Simulation summary

When the reaction O-H* + HfCpCl3 → O-Hf(C5H5)Cl2* + HCl (HfCpCl3 = trichloro(cyclopentadienyl)hafnium) at a full inhibitor layer of (dimethylamino)trimethylsilane (bound by SiMe3(NMe2) + H* → SiC3H9* + C2H7N; 2.8 per nm²) on amorphous SiO2 with 4.1 OH per 100 Å² of surface (1.45 nm² supercell, gas pressure 10 Pa) is calculated with transition-state theory on ωB97M-V//r2SCAN+rVV10 (remark: not checked against measurements; one patch of a glass that a learned potential made; the slab has a lower form; with estimated vibrations), the log₁₀ of the net reaction rate per surface site (s⁻¹) at 150 °C, side reactions ignored is -18.3, the log₁₀ of the net reaction rate per surface site (s⁻¹) at 250 °C, side reactions ignored is -15.3 and the log₁₀ of the net reaction rate per surface site (s⁻¹) at 350 °C, side reactions ignored is -13.2.